monoclinic Ge1 Mg4 S1 Se4 [Cm] / GGA-PBEsol / hole mass (harmonic mean over directions): 0.208 m_e / shear modulus (Hill average): 43.16 GPa / Young's modulus (Hill average): 106.5 GPa / highest zone-centre vibration of the computed cell: 248.1 cm⁻¹ / energy of mixing from Mg4GeS5 and Mg4GeSe5 in the I4 structure: 5.902 meV/atom / Poisson's ratio (Hill average): 0.234
LiNiBr4 [I-4] / PBEsol+SOC (remark: not the ground state) / hole mass (harmonic mean over directions): 1.364 m_e / largest spin moment on one atom: 1.529 μB / largest orbital moment on one atom, in size: 0.136 μB
rhombohedral Lu1 Na1 Po2 [R-3m] / revTPSS / hole mass (harmonic mean over directions): 0.183 m_e
CsBeAs [C2/m] / DFT-LDA (remark: doubtful) / hole mass (harmonic mean over directions): 0.360 m_e
orthorhombic Al3 C2 Ga1 O2 [Fmm2] / GGA-PBEsol (remark: doubtful) / hole mass (harmonic mean over directions): 0.698 m_e
tetragonal Ag1 Al1 S4 Zn2 [I-42m] / LMBJ (remark: doubtful) / hole mass (harmonic mean over directions): 2.474 m_e
tetragonal Bi1 In1 O8 V2 [I-4m2] / LDA+U / hole mass (harmonic mean over directions): 1.258 m_e
tetragonal Cd3 Sn1 Te4 [I-42m] / r²SCAN / hole mass (harmonic mean over directions): 0.631 m_e
orthorhombic As2 Cs1 Mg3 P1 Zn1 [Pmm2] / DFT-LDA / hole mass (harmonic mean over directions): 0.416 m_e
hexagonal As1 K4 Na2 P1 [P-6m2] / DFT-LDA / hole mass (harmonic mean over directions): 0.815 m_e
trigonal Ag1 La1 S1 Se1 [P3m1] / r2SCAN+SOC / hole mass (harmonic mean over directions): 0.616 m_e
Be2SnGeP2As2 [C2] / DFT-LDA / hole mass (harmonic mean over directions): 0.191 m_e / shear modulus (Hill average): 53.12 GPa / Young's modulus (Hill average): 130.7 GPa / highest zone-centre vibration of the computed cell: 597.0 cm⁻¹ / Poisson's ratio (Hill average): 0.230 / longitudinal speed of sound in a polycrystal: 5.776 km/s